Computed values

Within optB86b-vdW on r²SCAN geometries, Sc incorporated on the Si sublattice in Ni₂Si [Pnma] (remark: not checked against measurements) is found to have a solution energy of Sc relative to bulk Sc and bulk Si of 0.44 eV.
Within optB86b-vdW on r²SCAN geometries, Mg incorporated on the Si sublattice in TiSi₂ [Cmcm] (most favorable crystallographically distinct site) (remark: not checked against measurements) is found to have a solution energy of Mg relative to bulk Mg and bulk Si of 0.74 eV.
Within r²SCAN, interstitial Fe in TiB2 [P6/mmm] (remark: not checked against measurements; may not be converged with the cell's size) is found to have an E_sol(Fe) vs. bulk Fe of 8.11 eV.
Within RPBE on r²SCAN geometries, a Li interstitial defect in Ti₃SiC₂ [P6₃/mmc] (remark: not checked against measurements) is found to have an E_sol(Li) vs. bulk Li of 1.28 eV.
K incorporated on the Al sublattice in Al₃Ti [I4/mmm] (most favorable crystallographically distinct site, rich conditions limited only by the pure elements or spontaneous vacancies, no other intermetallics or compounds included) was studied in r²SCAN (remark: not checked against measurements), where its heat of solution of bulk potassium at the Ti-rich limit equals 4.39 eV and its heat of solution of bulk potassium at the Al-rich limit equals 4.97 eV.
Sb incorporated on the Si sublattice in RhSi [Pnma] was studied in RPBE on r²SCAN geometries (remark: not checked against measurements), where its solution energy of Sb relative to bulk Sb and bulk Si equals 1.41 eV.
Within r²SCAN, Ge incorporated on the O sublattice in IrO₂ [P4₂/mnm] (rich limits from the elemental reference phases or the onset of spontaneous vacancy formation, neglecting secondary compound phases) (remark: not checked against measurements) is found to have a heat of solution of bulk germanium at the Ir-rich limit of 3.96 eV and a heat of solution of bulk germanium at the O-rich limit of 5.39 eV.
Within optB86b-vdW on r²SCAN geometries, interstitial Sn in Nb4N3 [I4/mmm] (remark: not checked against measurements) is found to have an E_sol(Sn) vs. bulk Sn of 7.16 eV.
A Br interstitial defect in MoN [Pnma] (ground-state site, Br source gas: Br₂) was studied in r²SCAN+rVV10 on rescaled r²SCAN geometries (remark: not checked against measurements; the defect's cell may have distorted, which slightly raises its energy; the small cell strains the interstitial, raising its energy), where its energy of solution ΔE_sol (ZPE not included) equals 7.88 eV and its E_sol incl. r2SCAN ZPE equals 7.92 eV.
La incorporated on the Ta sublattice in Ta₂N [P3̄1m] (rich limits from the elemental reference phases or the onset of spontaneous vacancy formation, neglecting secondary compound phases) was studied in r²SCAN (remark: not checked against measurements), where its heat of solution of bulk lanthanum at the Ta-rich limit equals 3.17 eV and its heat of solution of bulk lanthanum at the N-rich limit equals 1.63 eV.
Within r²SCAN+rVV10 on rescaled r²SCAN geometries, one C atom captured by the Mo monovacancy in AlMo₃ [Pm3̄n] (vacancy creation plus C insertion beside 4 Mo and 2 Al, CH₄ dissociating to supply C and give off H₂, removed Mo at the pure element's chemical potential) (remark: not checked against measurements) is found to have an energy of solution ΔE_sol (ZPE not included) of 5.43 eV and an E_sol incl. r2SCAN ZPE of 4.83 eV.
Within r²SCAN, one Cl atom captured by the B monovacancy in HfB₂ [P6/mmm] (Cl neighboring 1 B, incl. B vacancy formation, μ_Cl from Cl₂(g), μ_B from pure B) (remark: not checked against measurements) is found to have an energy of solution ΔE_sol (ZPE not included) of 9.09 eV and an E_sol (with ZPE) of 9.14 eV.
Within DD-PBE0 on r²SCAN geometries, amorphous HfSiO₄ with one added Ti atom (charge state +3, E_F at midgap, averaged over the lowest-energy site of each cell) (remark: not checked against measurements; a learned potential made the glass) is found to have a solution energy (atomic Ti reference) of -7.15 eV.
Cd incorporated on the Si sublattice in WSi₂ [I4/mmm] (rich limits from the elemental reference phases or the onset of spontaneous vacancy formation, neglecting secondary compound phases) was studied in optB86b-vdW on r²SCAN geometries (remark: not checked against measurements; may not be converged with the cell's size), where its heat of solution of bulk cadmium at the W-rich limit equals 2.03 eV and its heat of solution of bulk cadmium at the Si-rich limit equals 2.49 eV.
Within PBEsol on r²SCAN geometries, an extra Co atom in amorphous Na2Si2O5 (charge -1, Fermi level at mid-gap, mean over cells' lowest sites) (remark: not checked against measurements; a learned potential made the glass) is found to have an E_sol vs. bulk Co of 4.76 eV and a solution energy (atomic Co reference) of -1.06 eV.
amorphous Ta₄N₅ with one added K atom (initial guess: largest voids, structure relaxed, mean across sites) was studied in PBEsol on r²SCAN geometries (remark: not checked against measurements; a learned potential made the glass; an estimate, as the glass settled further at some sites), where its E_sol vs. bulk K equals 0.47 eV.
amorphous Pd₈₀Si₂₀ with one added Au atom (initial guess: largest voids, structure relaxed, mean across sites) was studied in PBEsol on r²SCAN geometries (remark: not checked against measurements; a learned potential made the glass), where its E_sol vs. bulk Au equals 0.70 eV.
Within RPBE on r²SCAN geometries, a Pt interstitial defect in AlTi₂N [P6₃/mmc] (remark: not checked against measurements) is found to have an E_sol(Pt) vs. bulk Pt of 0.22 eV.
An Ag interstitial defect in MoC [P6̄m2] was studied in optB86b-vdW on r²SCAN geometries (remark: not checked against measurements; it pushes an atom of C off its site), where its E_sol(Ag) vs. bulk Ag equals 11.23 eV.
Within r²SCAN, an extra Rh atom in amorphous Ta2O5 (charge 0, mean over cells' lowest sites) (remark: not checked against measurements; a learned potential made the glass) is found to have an E_sol vs. bulk Rh of 2.32 eV and a solution energy (atomic Rh reference) of -3.09 eV.
Within optB86b-vdW on r²SCAN geometries, Sn incorporated on the Ta sublattice in TaSi₂ [P6₂22] (remark: not checked against measurements) is found to have a solution energy of Sn relative to bulk Sn and bulk Ta of 5.33 eV.
One Xe atom in a-Si:H with 10 at.% H (H₁₂Si₁₀₈ model) (at the minimum-energy site of one simulation cell, centre 2.13 Å from the closest atom of the guest-free glass, closest contact Xe···H = 2.62 Å) was studied in r²SCAN on r²SCAN+rVV10 geometries (remark: not checked against measurements; a learned potential made the glass), where its E_sol (vs. free gas, < 0 if bound) equals 1.01 eV.
Within r²SCAN, Sc incorporated on the Ta sublattice in TaC [Fm3̄m] (remark: not checked against measurements) is found to have a solution energy of Sc relative to bulk Sc and bulk Ta of -1.26 eV.
Rh incorporated on the Pt sublattice in Al₂Pt [Fm3̄m] (rich limits from the elemental reference phases or the onset of spontaneous vacancy formation, neglecting secondary compound phases) was studied in optB86b-vdW on r²SCAN geometries (remark: not checked against measurements), where its heat of solution of bulk rhodium at the Pt-rich limit equals 0.71 eV and its heat of solution of bulk rhodium at the Al-rich limit equals -1.95 eV.